Calculated properties

## amorphous In-Ga-Zn oxide (In:Ga:Zn = 2:1:1), O atom (bonded to 1 In, 1 Ga and 2 Zn; 2.99 Å from the defect) at an O vacancy holding two H (charge 0; as two H on metals; the missing O was bonded to 2 In and 2 Zn; nearest metals Zn at 2.0 Å, In at 2.1 Å, In at 2.2 Å, Zn at 2.5 Å and Zn at 3.4 Å)
DFT-r2SCAN results
remark: not checked against measurements; a learned potential made the glass; with the core hole its sign may differ
initial-state O 1s core-level shift (CLS) from the mean O binding energy in the defect-free film: -0.05 eV
O 1s binding energy shift in the initial-state approximation, relative to the same atom without the defect: 0.13 eV

## InGaZnO4 (amorphous, quench rate = 270 K/ps), O atom (bonded to 1 In, 2 Ga and 1 Zn; to 1 In and 2 Ga without the defect; 3.36 Å from the defect) at an O vacancy holding two H (charge +2; as one H on metal and a hydroxyl; the missing O was bonded to 2 In, 1 Ga and 1 Zn; nearest metals Ga at 1.7 Å, Zn at 2.2 Å, In at 2.3 Å, In at 2.3 Å and In at 3.7 Å)
DFT-r2SCAN results
remark: not checked against measurements; a learned potential made the glass; without the cell's charged background, about 0.2 eV higher per unit of positive charge; with the core hole its sign may differ
initial-state O 1s core-level shift (CLS) from the mean O binding energy in the defect-free film: 0.32 eV
O 1s binding energy shift in the initial-state approximation, relative to the same atom without the defect: 0.23 eV

## amorphous oxide with a metal composition of In:Ga:Zn = 3:1:2, O atom (bonded to 4 In; 3.11 Å from the defect) at an O vacancy (charge +2; the missing O was bonded to 3 In and 1 Zn; nearest metals In at 2.4 Å, In at 2.5 Å, In at 2.6 Å, Zn at 2.8 Å and In at 3.5 Å)
DFT-r2SCAN results
remark: not checked against measurements; a learned potential made the glass; without the cell's charged background, about 0.2 eV higher per unit of positive charge; with the core hole its sign may differ
initial-state O 1s core-level shift (CLS) from the mean O binding energy in the defect-free film: -0.19 eV
O 1s binding energy shift in the initial-state approximation, relative to the same atom without the defect: 0.06 eV

## amorphous oxide with a metal composition of In:Ga:Zn = 4:1:1, O atom (bonded to 2 In, 1 Ga and 1 Zn; 2.94 Å from the defect) at interstitial H (charge +1; as a hydroxyl; nearest metals Ga at 2.5 Å, In at 2.5 Å, In at 2.5 Å, Zn at 2.7 Å and In at 3.3 Å)
DFT-r2SCAN results
remark: not checked against measurements; a learned potential made the glass; without the cell's charged background, about 0.2 eV higher per unit of positive charge; with the core hole its sign may differ
initial-state O 1s core-level shift (CLS) from the mean O binding energy in the defect-free film: 0.07 eV
O 1s binding energy shift in the initial-state approximation, relative to the same atom without the defect: 0.08 eV

## amorphous In-Ga-Zn oxide (In:Ga:Zn = 1:3:6), O atom (bonded to 2 In and 1 Zn; 3.02 Å from the defect) at an O vacancy (charge 0; the missing O was bonded to 2 In, 1 Ga and 1 Zn; nearest metals Zn at 1.8 Å, In at 1.8 Å, Ga at 2.3 Å, In at 2.6 Å and Zn at 3.3 Å)
DFT-r2SCAN results
remark: not checked against measurements; a learned potential made the glass; it may ionize in a larger cell; with the core hole its sign may differ
initial-state O 1s core-level shift (CLS) from the mean O binding energy in the defect-free film: -0.35 eV
O 1s binding energy shift in the initial-state approximation, relative to the same atom without the defect: -0.01 eV

## non-crystalline In-Zn oxide of metal composition In:Zn = 1:5, O atom (bonded to 3 In and 1 Zn; 3.51 Å from the defect) at an O vacancy (charge 0; the missing O was bonded to 1 In and 3 Zn; nearest metals Zn at 1.6 Å, Zn at 1.7 Å, In at 2.2 Å, Zn at 2.6 Å and Zn at 3.1 Å)
DFT-r2SCAN results
remark: not checked against measurements; a learned potential made the glass; with the core hole its sign may differ
initial-state O 1s core-level shift (CLS) from the mean O binding energy in the defect-free film: -0.13 eV
O 1s binding energy shift in the initial-state approximation, relative to the same atom without the defect: -0.12 eV

## non-crystalline In-Zn oxide of metal composition In:Zn = 1:3, O atom (bonded to 2 In and 2 Zn; 2.67 Å from the defect) at interstitial H (charge -1; as H on metal; nearest metals Zn at 1.6 Å, Zn at 1.9 Å, In at 2.7 Å, Zn at 2.9 Å and Zn at 2.9 Å)
DFT-r2SCAN results
remark: not checked against measurements; a learned potential made the glass; usually not the lowest form at this charge; includes a lasting rearrangement of the glass; without the cell's charged background, about 0.2 eV higher per unit of positive charge; with the core hole its sign may differ
initial-state O 1s core-level shift (CLS) from the mean O binding energy in the defect-free film: 0.38 eV
O 1s binding energy shift in the initial-state approximation, relative to the same atom without the defect: 0.11 eV

## amorphous oxide with a metal composition of In:Ga:Zn = 2:3:1, O atom (bonded to 2 In and 2 Zn; 3.80 Å from the defect) at an O vacancy (charge +2; the missing O was bonded to 2 In, 1 Ga and 1 Zn; nearest metals Ga at 1.7 Å, Zn at 2.1 Å, In at 2.4 Å, In at 2.5 Å and In at 3.5 Å)
DFT-r2SCAN results
remark: not checked against measurements; a learned potential made the glass; includes a lasting rearrangement of the glass; without the cell's charged background, about 0.2 eV higher per unit of positive charge; with the core hole its sign may differ
initial-state O 1s core-level shift (CLS) from the mean O binding energy in the defect-free film: 0.32 eV
O 1s binding energy shift in the initial-state approximation, relative to the same atom without the defect: -0.01 eV

## amorphous In-Ga-Zn oxide (In:Ga:Zn = 5:1:6), O atom (bonded to 1 In, 1 Ga and 1 Zn; 3.27 Å from the defect) at an O vacancy holding one H (charge -1; as H on metal; the missing O was bonded to 2 In and 2 Zn; nearest metals Zn at 2.0 Å, Zn at 2.1 Å, In at 2.1 Å, In at 2.3 Å and In at 3.7 Å)
DFT-r2SCAN results
remark: not checked against measurements; a learned potential made the glass; metals trap two of the electrons, and in HSE06 such forms are almost never as stable as charge +1; includes a lasting rearrangement of the glass; without the cell's charged background, about 0.2 eV higher per unit of positive charge; with the core hole its sign may differ
initial-state O 1s core-level shift (CLS) from the mean O binding energy in the defect-free film: -0.46 eV
O 1s binding energy shift in the initial-state approximation, relative to the same atom without the defect: 0.10 eV

## non-crystalline In-Ga oxide of metal composition In:Ga = 3:1, O atom (bonded to 2 In and 1 Ga; 2.84 Å from the defect) at interstitial H (charge -1; as H on metal; nearest metals In at 1.9 Å, In at 2.0 Å, Ga at 2.8 Å, Ga at 3.2 Å and In at 3.4 Å)
DFT-r2SCAN results
remark: not checked against measurements; a learned potential made the glass; usually not the lowest form at this charge; without the cell's charged background, about 0.2 eV higher per unit of positive charge; with the core hole its sign may differ
initial-state O 1s core-level shift (CLS) from the mean O binding energy in the defect-free film: 0.05 eV
O 1s binding energy shift in the initial-state approximation, relative to the same atom without the defect: -0.20 eV

## amorphous oxide with a metal composition of In:Ga:Zn = 5:1:3, O atom (bonded to 3 In; 3.67 Å from the defect) at an O vacancy holding one H (charge +1; as H on metal; the missing O was bonded to 3 In and 1 Zn; nearest metals In at 2.0 Å, In at 2.2 Å, Zn at 2.2 Å, In at 2.7 Å and In at 3.5 Å)
DFT-r2SCAN results
remark: not checked against measurements; a learned potential made the glass; without the cell's charged background, about 0.2 eV higher per unit of positive charge; with the core hole its sign may differ
initial-state O 1s core-level shift (CLS) from the mean O binding energy in the defect-free film: -0.07 eV
O 1s binding energy shift in the initial-state approximation, relative to the same atom without the defect: -0.02 eV

## amorphous oxide with a metal composition of In:Ga:Zn = 3:1:1, O atom (bonded to 3 In and 1 Zn; 2.81 Å from the defect) at an O vacancy holding one H (charge +1; as H on metal; the missing O was bonded to 2 In and 2 Zn; nearest metals Zn at 2.0 Å, In at 2.1 Å, In at 2.4 Å, Zn at 2.6 Å and Zn at 3.1 Å)
DFT-r2SCAN results
remark: not checked against measurements; a learned potential made the glass; without the cell's charged background, about 0.2 eV higher per unit of positive charge; with the core hole its sign may differ
initial-state O 1s core-level shift (CLS) from the mean O binding energy in the defect-free film: 0.34 eV
O 1s binding energy shift in the initial-state approximation, relative to the same atom without the defect: 0.22 eV